First-principles data

| compound | system | theory | remark | s-orbital spin population in the atom's PAW sphere [electrons] | p-orbital spin population in the atom's PAW sphere [electrons] | d component of the site-projected spin magnetisation (PAW sphere) [electrons] |
|---|---|---|---|---|---|---|
| amorphous InGaZnO4 | Zn atom (neighbours O at 1.96, 1.97, 1.97 and 2.08 Å; H at 1.73 Å; nearest metal Zn at 2.79 Å; 1.73 Å from the defect) at interstitial H (charge 0; as H on metal; nearest metals Zn at 1.7 Å, Zn at 1.8 Å, In at 2.4 Å, Zn at 2.5 Å and In at 3.2 Å) | DFT (r2SCAN) | a learned potential made the glass; this form is never the stable one in HSE06 | -0.008 | 0.000 | 0.064 |